Simulation summary

Ba₃Sc₂Cu₆Cd₂O₅ in Pmm2, #25 | r²SCAN | surface energy of the lowest termination of the easiest face 0.45 J/m²
PZT 75/25 in I4mm, #107 | r2SCAN+rVV10 | calculated band gap 2.7 eV
Ta₃SiC(130) slab in Cmcm, #63 | BEEF-vdW, on RPBE's structures | adsorption energy of H by BEEF-vdW -0.73 eV | adsorption energy of N by BEEF-vdW -1.59 eV | adsorption energy of H less that of N by BEEF-vdW 0.85 eV
Tl2ZnO4 in Fd-3m, (100) surface | r²SCAN (remark: may be polar) | surface energy 1.0 J/m²
Mn₂FePt₅ in P4/mmm, #123 | r²SCAN | shear modulus 88 GPa | Young's modulus 232 GPa
Fe₄BSb₂ in I4/mcm, #140 | r²SCAN | volume 14 Å³ per atom
Hf6PtC4Cl3 in C2/m, (001) surface | the study of adsorption in HSE06+D4 (starting from r2SCAN's structures) | adsorption energy of H by HSE06+D4 0.55 eV
double perovskite strontium magnesium molybdate in I4/m, #87 | r²SCAN | electronic permittivity by r2SCAN 4.42